First-principles data

At the DFT (PBE) level, Ba2CaAs2 (Cmc21) shows a volume per atom of 36.4 Å³ per atom.

According to HSE06 hybrid DFT, hexabromodisilane (#12) has a computed direct gap Eg^dir of 5.17 eV.

According to r2SCAN meta-GGA, Sc3Ru2Ag3Zn4 (#123) has a volume per atom of 16.3 Å³ per atom.

According to DFT (PBE), CaCu2AlSe4 (#121) has a computed band-gap energy of 0.00 eV.

According to r2SCAN+U, Rb2CrBr4 (#123) has a volume per atom of 38.6 Å³ per atom.

According to r2SCAN+D4, H4S3O6Cl6 (#5) has a volume per atom of 16.8 Å³ per atom.

According to HSE06 hybrid DFT, hexagonal WSi2 (P6222) has a computed direct gap Eg^dir of 1.14 eV.

Experiment gives BaBr2 (Pnma) a formation enthalpy of -757.3 kJ/mol (298 K). According to r2SCAN meta-GGA, orthorhombic barium bromide has a formation energy from the elements of -2.55 eV per atom.

In experiments on BaCoF4 (Cmc21), the density is 4.98 g/cm³ (single crystal). According to DFT (PBE), BaCoF4 (#36) has a mass per unit volume of 4.85 g/cm^3, an energy relative to competing phases of -4 meV per atom and a cohesive energy of 4.73 eV per atom.

According to r2SCAN+rVV10, Cu3O4 (#12) has a formation energy from the elements of -0.66 eV per atom.

According to r2SCAN+U, Rb7V2F11 (#139) has a formation energy from the elements of -2.98 eV per atom.

According to r2SCAN+rVV10, Cs3Li2Au3S4 (#10) has a formation energy from the elements of -0.98 eV per atom.

According to DFT (PBE), SmTc2 (#194) (remark: 4f moments left out) has a net magnetization of 0.00 μ_B/atom.

According to r2SCAN+rVV10, Cs2PbHgCl6 (#225) has a mass per unit volume of 4.56 g/cm^3, an energy relative to competing phases of 13 meV per atom and a cohesive energy of 2.98 eV per atom.

At the HSE06 hybrid DFT level, RbAuCl2 (#12) shows a computed band-gap energy of 4.34 eV.

According to r2SCAN+rVV10, Cd3AsI3 (#156) has a mass per unit volume of 5.45 g/cm^3, an energy relative to competing phases of 55 meV per atom and a cohesive energy of 2.09 eV per atom.